DFT results

## UAg₃Cl₂F₆ (C2/m, monoclinic)
r²SCAN+U results
saturation magnetisation μ_0M_s: 0.049 T

## Al₂Hf₃N (P4₁32, cubic)
r²SCAN results
saturation magnetisation μ_0M_s: 0.054 T
spin polarization at EF: -42 %